According to r²SCAN with HSE06 band edges, a Ta-on-Y antisite defect in M'-YTaO4 has a (2+/+) charge transition level above the VBM of 4.01 eV, a (2+/+) charge transition level below the CBM of 1.67 eV, a (+/0) charge transition level above the VBM of 4.80 eV, a (+/0) charge transition level below the CBM of 0.88 eV, a (0/-) charge transition level above the VBM of 4.94 eV and a (0/-) charge transition level below the CBM of 0.74 eV. At the r²SCAN+rVV10 level, a randomly substituted solid solution of ZrSe1.875S1.125 [#11] shows a mixing enthalpy ΔH_mix of 10.3 meV per atom, an interaction parameter of mixing Ω_mix of 0.059 eV per shared site, a density of 4.97 g cm⁻³ and a (V − V_Vegard)/V_Vegard of 0.6 %.